DFT results

crystal	symmetry	system	functional	result
lithium bismuth neptunium selenide Li₃Bi₂NpSe₆	C2/m	237Np nuclear gamma resonance (NGR) spectrum	r2SCAN	isomer shift against NpAl2 (Np) 23 mm/s
K2TlNpO5	Immm	237Np Mössbauer spectrum	r2SCAN	isomer shift against NpAl2 (Np) -82 mm/s; quadrupole coupling (Np) -97.05 mm/s; field gradient Vzz (Np) -49.6 ×10²¹ V/m²; field gradient's asymmetry (Np) 0.03